Task: estimate the HISS result for the (110) In₂Ni₂Sr surface [C2/m] (11.4 Å film).
Answer: calculated bandgap energy 0.00 eV